Calculated properties

HSE06 ΔSCF on r²SCAN+rVV10 geometries gives a surface Hf atom (bonded to 4 O and 2 F, and to Cl of the adsorbate; 1.0 Å below the adsorbate-free surface's top heavy atom; Hf-O 1.93 to 2.24 Å, Hf-F 2.09 to 2.12 Å, Hf-adsorbate Cl 2.97 Å) beside intact adsorbed AlCl3 on fluorinated m-HfO2(001) with 7.6 bridging F/nm² (coverage 0.95 per nm²) (remark: its lab check passed, but had no case like this; one of several forms of this termination; the surface is metastable, as it has a lower form; less sure for a transition metal in a compound) a Hf 4f7/2 BE shift from the substrate signal of 0.20 eV. r2SCAN meta-GGA gives an O atom (bonded to 3 Ga; to 4 Ga without the defect; 3.96 Å from the defect) at an O vacancy with one H 2.5 Å away (charge -1; as H on metal; the missing O was bonded to 3 Ga; the metals nearest to the vacant site are Ga at 1.1 Å, Ga at 1.6 Å, Ga at 2.5 Å, Ga at 3.1 Å and Ga at 3.4 Å) in Ga2O3 in the amorphous state (remark: such values missed their lab check; a learned potential made the glass; metals trap two of the electrons) an oxygen-17 quadrupolar coupling C_Q of 3.41 MHz and an EFG tensor asymmetry of 0.88. HSE06 hybrid DFT gives near-interfacial V_O defect with one N atom added, a-Al2O3 on a-InGaZnO4 (0.7 Å into the amorphous InGaZnO4 from interface 2) (remark: one site in one model; a metastable level; the glass itself may hold the carrier; the passivant doesn't stay bonded at the defect; includes a wider rearrangement of the stack; an unsure charge correction; this method missed its lab check) a trap energy E_T − E_V for the +4/+3 transition, with respect to the a-InGaZnO4 valence band of 2.55 eV. rev-vdW-DF2//r²SCAN+rVV10 gives the removal of one surface atom as SiI2(g) on I-adsorbed Si(100) (θ = 3.4 I/nm², clean starting surface: p(2×2), buckled dimers) (1.18 nm² cell) (remark: not checked against measurements; an upper bound) a minimum removal energy over the sites sampled, any ligands coming from the surface of 5.08 eV. binary-encounter-Bethe (BEB) theory on G0W0 levels//ωB97X-D3(BJ) gives gaseous H2SO4 (name: sulfuric acid) (remark: not checked against measurements) an electron-impact ionization rate constant (Maxwellian EEDF, T_e = 2 eV) of 5.3e-17 m³/s, an electron-impact ionization rate constant (Maxwellian EEDF, T_e = 3 eV) of 6.9e-16 m³/s, an electron-impact ionization rate constant (Maxwellian EEDF, T_e = 5 eV) of 6.5e-15 m³/s and an electron-impact ionization rate constant (Maxwellian EEDF, T_e = 10 eV) of 4.5e-14 m³/s. RPBE gives W5Si3 (I4/mcm) (W5Si3-type structure, in shear on (010) along [001], other stresses relaxed) a Cauchy shear stress τ under 1.4% shear deformation of 1.39 GPa, a Cauchy shear stress τ under 3.5% shear deformation of 3.47 GPa, a Cauchy shear stress τ under 7% shear deformation of 6.89 GPa, a Cauchy shear stress τ under 10.5% shear deformation of 10.0 GPa, a Cauchy shear stress τ under 14% shear deformation of 12.7 GPa and a Cauchy shear stress τ under 17.5% shear deformation of 14.8 GPa. r2SCAN meta-GGA predicts that Ca on Ga's site at the perfect basal screw dislocation in GaN (P63mc) (Burgers vector 1/3⟨11-20⟩, line along ⟨11-20⟩, core structure: shuffle set, in the middle of a six-membered ring, one defect per 12.7 Å of line) (remark: not checked against measurements) has a charge transition level ε(0/-1) at the dislocation core, relative to the bulk VBM of 0.40 eV and a Fermi level above the bulk VBM at which the defect in the bulk changes between charge states 0 and -1 of 0.19 eV. PBEsol on r²SCAN geometries gives Ni-site Hf in amorphous Ni50Zr50 (mean over sites) (remark: not checked against measurements; a learned potential made the glass; some hops differ from the host atom's; only 1 site gave a value; sites were chosen for an easy hop of the host's atom) a binding energy with an adjacent nickel vacancy, positive when binding is favorable of 0.04 eV. DFT-LDA gives a perovskite (CaTiO3)_8 cell with Zn occupying 1 and Ta occupying 2 of the Ti positions (lowest arrangement found, stress-free, space group P1, pseudocubic axes a ≤ b ≤ c) (remark: not checked against measurements) a cell parameter a of 3.788 Å, a cell parameter along the b axis of 3.806 Å, a lattice parameter c of 3.819 Å, a unit-cell volume per formula unit (V/Z) of 55.04 Å3, a mean octahedron–anion–octahedron bond angle of 150.9 ° and a greatest deviation of any interaxial angle from 90° of 1.6 °. RPBE + transition-state theory with a kT/h prefactor predicts that a near-interface Ga dangling bond backed by three As, Al2O3 on In0.5Ga0.5As(110) (0.8 Å into the In0.5Ga0.5As from interface 2, the lower (110) face of In0.5Ga0.5As against Al2O3, total charge 0, reaction: Ga-H → bare Ga + H in a nearby bond) (remark: one path at one site in one model; the bonds that change differ from those named; the products have a lower arrangement; not checked against measurements) has a log10(k_rev/s⁻¹) with zero-point energy correction at 125 °C of 7.9 and a log10(k_rev/s⁻¹) with zero-point energy correction at 400 °C of 10.2. HSE06 ΔSCF on r²SCAN geometries gives Hf-site Pt in ordered Hf0.5Zr0.5O2 (Pc, #7) (polar orthorhombic phase, Hf and Zr in alternate (001) planes, charge -4, atom: Hf with 7 O at 2.10 to 2.38 Å and 1 Pt at 2.61 Å, 2.6 Å from the defect) (remark: such values missed their lab check, which had only other elements; the frozen core may make Hf's shifts 10 to 20% too large) a ΔE_B(Hf 4f) relative to the perfect crystal of -0.89 eV. RPBE//rev-vdW-DF2 predicts that the reaction NH3* → NH2* + H* on Ru(0001) precovered with 9.8 CO per nm² (1.02 nm² cell) (remark: not checked against measurements) has a reaction energy E_rxn, non-interacting separate adsorbates of 0.60 eV. harmonic transition-state theory on rev-vdW-DF2 gives the reaction Ni(CH2CHCH2)2* + H* → Ni(CH2CHCH2)* + CH3CHCH2* on Ni-terminated δ-Ni2Si(100) (axes b < a < c) precovered with 7.6 H per nm² (1.05 nm² cell) (remark: this method missed its lab check on clean surfaces' barriers; the layer rearranges into a higher form than its reference, and a lower one may exist; may be too fast, as any rise to the separated fragments isn't counted) a base-10 logarithm of the per-site forward rate constant in s⁻¹ at 200 °C and unit coverages of 6.7, a base-10 logarithm of the per-site forward rate constant in s⁻¹ at 300 °C and unit coverages of 7.8 and a base-10 logarithm of the per-site forward rate constant in s⁻¹ at 400 °C and unit coverages of 8.5. r2SCAN meta-GGA gives interstitial C at the coincidence interface of Si-terminated CoSi2(111) with bcc Ta(110) (most stable interstitial site, one solute atom per 1.22 nm², matched at 5:8 surface cells, rotated by 24.7°, Ta strained by 0.5% and -1.5%) (remark: not checked against measurements; an idealized interface, with no sites tried inside the Ta; it's nearly two separate defects in one place) a segregation energy from its most stable form, which pushes one Co off its site into an interstice, in bulk CoSi2 (negative if bound) of -3.02 eV. PBEsol on HSE06 geometries predicts that the Mg vacancy next to Mg-site Sc in magnesia (charge +1, spin 1, about C2v symmetry, nucleus: O with 5 Mg at 2.12 to 2.23 Å, with the most spin, mean of 2 alike) (remark: HSE06, which gave the structure, may spread the hole too far) has an a_iso(¹⁷O) of -11.4 MHz, an electron–nuclear dipolar coupling constant T for ¹⁷O (A∥ = A_iso + 2T) of -32.6 MHz, a ¹⁷O nuclear quadrupole coupling e²Qq/h of -7.52 MHz and a local spin population from Voronoi analysis of 0.483 electrons. r²SCAN molecular dynamics predicts that one impact of a neutral 50 eV Ar atom on Cl-terminated Si0.5Ge0.5(100)-(2×1) (one Cl per dimer atom) (incident at 75° from the normal, on a line that passes 1.96 Å from Cl 2.0 Å above the top and 1.78 Å from Cl 1.9 Å above the top, slab at 0 K, depths below the host's highest atom, negative above it) (remark: one trajectory, not a mean) has a projectile depth position (t = 137.9 fs) of -5.18 Å. r2SCAN meta-GGA gives an O atom (neighbours Zn at 1.95 Å (which has 4 O), Zn at 2.00 Å (4 O), Zn at 2.05 Å (5 O), In at 2.34 Å (5 O); 2.66 Å from the defect) at an O vacancy holding one H (charge -1; as H on metal; the missing O was bonded to 1 In, 1 Ga and 1 Zn; nearest metals Ga at 1.8 Å, Zn at 1.9 Å, Zn at 2.5 Å, In at 2.7 Å and Ga at 3.6 Å) in In-Ga-Zn oxide (amorphous, 2:1:2 metal atomic ratio) (remark: such values missed their lab check; a learned potential made the glass; it may ionize in a larger cell; metals trap two of the electrons, and in HSE06 such forms are almost never as stable as charge +1) an oxygen-17 quadrupolar coupling C_Q of -3.02 MHz and an EFG tensor asymmetry of 0.62. r2SCAN meta-GGA gives cleavage fracture on a (100) plane decorated with Y_Mo substitutional defects in molybdenum (Im-3m, #229) (2.52 Y per nm² or 1 per 4 primitive cells of the plane, neutral cell, cut between atomic planes 1.58 Å apart) (remark: not checked against measurements; r2SCAN probably overstates the clean faces' magnetism) an ideal work of separation to form two relaxed surfaces of 5.41 J m-2. HSE06-D3(BJ)//r²SCAN+rVV10 with a CCSD(T) cluster correction predicts that the reaction O-AlBr2* + H2O → O-AlBr(OH)* + HBr (co-reactant's ligand exchange; following O-H* + AlBr3 → O-AlBr2* + HBr; the grafted Al is bonded to one O and one OH of the surface) on (101) surface of α-cristobalite SiO2 with 4.9 Q³ silanols per nm² (1.63 nm² cell) (remark: not checked against measurements) has an overall reaction energy ΔE (isolated reactants → isolated products) of 0.56 eV. r2SCAN meta-GGA predicts that an In atom (bonded to 6 O; 3.08 Å from the defect) at interstitial H (charge +1; as a hydroxyl; nearest metals In at 2.7 Å, In at 2.8 Å, Zn at 2.8 Å, In at 2.9 Å and In at 3.1 Å) in amorphous In-Zn oxide (In:Zn = 2:1) (remark: such values missed their lab check, which had only other elements; a learned potential made the glass) has an indium-115 quadrupolar coupling C_Q of 207 MHz and an EFG tensor asymmetry of 0.63. DFT (PBEsol) gives Be_i diffusion in cubic yttrium(III) oxide (Ia-3, #206) (path: the lowest for long-range travel, charge +2) (remark: not checked against measurements) a migration barrier E_m of 1.84 eV. r²SCAN-D4/SMD//B3LYP-D4 gives N(CH3)4⁺-assisted Si–Ge cleavage by aqueous OH⁻ in the Si(GeH3)2(OH)-GeH3 model of SiGe (3 further explicit waters, etchant at 1 mol/L, its parts already together, associative path) (remark: this method missed its lab check; in ωB97M-V/SMD it lies below a neighboring minimum, so is no barrier from that side; the vibrations don't confirm a saddle) a Gibbs energy of the Si–Ge cleavage transition state (TS2) at 25 °C measured from the reactants at infinite separation of 4.2 kJ mol⁻¹. r2SCAN meta-GGA gives Si-site Sc next to C-site B in 4H-silicon carbide (4H polytype, charge 0, on the C site with 4 Si at 1.88 to 1.90 Å and the Si site with 4 C at 1.88 to 1.89 Å) (remark: such values missed their lab check; the frozen core may make Si's shifts 10 to 20% too large) a ΔE_B(Si 2p) relative to the perfect crystal (initial state, mean of 3 atoms 2.3 Å from the defect centre) of -0.16 eV, a ΔE_B(Si 2p) relative to the perfect crystal (initial state, mean of 2 atoms 3.4 Å from the defect centre) of -0.08 eV, a Si 2p XPS binding energy shift from the pristine host (initial-state approximation, one atom 4.1 Å away from the defect center) of 0.15 eV and a Si 2p XPS binding energy shift from the pristine host (initial-state approximation, one atom 4.7 Å away from the defect center) of 0.20 eV. RPBE ΔSCF on r²SCAN+rVV10 geometries gives a Co atom (bonded to H and 6 C, and to 2 Si of the surface) of intact adsorbed CoCp2 on pristine NiSi(010) in the Pnma setting with b as the smallest lattice parameter (coverage 0.89 per nm²) (remark: its lab check passed, but had no case like this; the thin slab distorts; the surface is metastable, as it has a lower form; partly dissociated, with a bond stretched by over 18%; its calibration, in a metal, may not carry over; a bond of the surface opens; less sure for a transition metal in a compound) a BE(Co 2p3/2) relative to the Fermi edge with single-line experimental calibration of 778.67 eV.